Simulation summary

compound & space group & method & remark & result \\
\hline
Mg2PH & R-3m, #166 & PET-OMat-S (machine-learned potential) & doubtful: it relaxed to a cell whose proportions differ from the given one's by over 8% & elastic tensor component C11 109.4 GPa; elastic tensor component C12 61.81 GPa; elastic tensor component C13 35.46 GPa; elastic tensor component C33 34.89 GPa; elastic tensor component C44 45.40 GPa \\
NaCsTe & F-43m, #216 & SevenNet-0 (machine-learned potential) & - & elastic tensor component C11 22.28 GPa; elastic tensor component C12 9.87 GPa; elastic tensor component C44 -6.47 GPa \\